Calculated properties

Co in the Σ5 (001) twist grain boundary of FCC Rh, one solute per 0.72 nm² of boundary area
functional: r2SCAN meta-GGA
remark: this method missed its lab check
segregation energy from a substitutional site in bulk Rh (negative if bound) (most stable site): -0.15 eV